[PBE+D3] InAs (space group Cmcm, #63): formation energy = -0.09 eV per atom; vs experiment: InAs (F-43m): formation enthalpy = -58.6 kJ/mol (298 K)
[rev-vdW-DF2] Ga2Se2Te (space group R3m, #160): formation energy = -0.33 eV per atom